Computed values

Stillinger-Weber (force field) gives trigonal ordered HgS$_{0.5}$Se$_{0.5}$ (P3m1, trigonal) ((0001) biaxial strain, ε = -1.2%) a volume of 26.2 A^3/atom.

r2SCAN predicts that a two-dimensional structure of ordered Hf$_{0.5}$Zr$_{0.5}$SSe (in-plane ε$_{xx}$ = ε$_{yy}$ = +2%) has a calculated minimum direct band gap of 1.278 eV.

MACE-MPA-0 (machine-learned potential) gives monoclinic C$_5$Ge$_2$Nb$_3$Si$_4$ (Cm, monoclinic) a bulk modulus K of 126 GPa.

PET-OMat-S (machine-learned potential) gives monoclinic BaIP (Cc, monoclinic) a bulk modulus K of 26 GPa.

AM05 gives tetragonal ordered Hf$_{0.5}$Zr$_{0.5}$O$_2$ (P$\bar{4}$m2, tetragonal) a volume of 11.0 A^3/atom.

HSE06@PBE gives a two-dimensional structure of ordered W$_{0.5}$Mo$_{0.5}$Te$_2$ a CBM depth below vacuum of 3.35 eV.

r2SCAN gives CsFeMo2O8 (P-3m1, No. 164) (remark: doubtful) a CBM effective mass of 1.39 m₀.

PBEsol gives low kalsilite (AlKO$_4$Si) ((0001) biaxial strain, ε = +1%) a lowest ω$_{opt}$(Γ) (< 0 if imaginary) of 52.95 cm^-1, a one-third of the trace of the high-frequency dielectric tensor of 2.462, a directionally averaged long-wavelength refractive index of 1.569 and a n$_e$ − n$_o$ of -0.008. Experimentally, unstrained AlKO4Si (kalsilite, P63) has a refractive index of 1.54 (at 589 nm, anisotropic crystal) and a size of the birefringence of 0.005 (at 589 nm).